First-principles data

compound  symmetry  system  method  result
Cu3Pt2Ir2  P-1  -  DFT (LDA)  DOS within ~0.4 eV of EF 0.903 states/eV per atom
ordered Hf0.5Zr0.25Ti0.25Si2  C222  Al replacing Si (next to 2 Hf, 5 Si, 2 Ti and 1 Zr), 6.25% Al  DFT-r2SCAN  DOS within ~0.4 eV of EF 0.359 states/eV per atom
MoTi2ZrN2  P2/m  B replacing N (next to 4 Ti and 2 Zr), 1 in 8  DFT (LDA)  DOS within ~0.4 eV of EF 0.646 states/eV per atom
CrMo2WN4  P-6m2  neutral Mo vacancy defect, 32-atom cell  DFT-HSE06  DOS within ~0.4 eV of EF 0.380 states/eV per atom
NbTi2Zr2N5  R3m  -  DFT-PBEsol  DOS within ~0.4 eV of EF 0.389 states/eV per atom
WZrN2  P-6m2  neutral W-on-Zr antisite, 32-atom cell  HSE12s  DOS within ~0.4 eV of EF 0.324 states/eV per atom
TaWS4  P-6m2  neutral S vacancy (next to 3 Ta), 24-atom cell  rev-vdW-DF2  DOS within ~0.4 eV of EF 0.256 states/eV per atom
Sc3CAs  Cmcm  neutral C vacancy defect, 30-atom cell  DFT-HSE06  DOS within ~0.4 eV of EF 0.498 states/eV per atom
Sc4O  C2/c  Lu replacing Sc (14-fold site), 1 in 24  optB88-vdW  DOS within ~0.4 eV of EF 1.406 states/eV per atom
Ga3CdZn2V  C2/m  -  DFT-HSE06  DOS within ~0.4 eV of EF 0.259 states/eV per atom; arithmetic mean of the Voigt and Reuss shear moduli 53.40 GPa; polycrystalline Young's modulus (Hill) 134.5 GPa; highest Gamma-point phonon wavenumber of the calculated cell 270.4 cm-1; Hill-averaged Poisson ratio 0.260; polycrystalline P-wave velocity 4.823 km/s
Mg14AlSn  P312  -  optB88-vdW  DOS within ~0.4 eV of EF 0.447 states/eV per atom
D022 TaAl3  I4/mmm  Zr substituting for Ta, 1 in 9  rev-vdW-DF2  DOS within ~0.4 eV of EF 0.204 states/eV per atom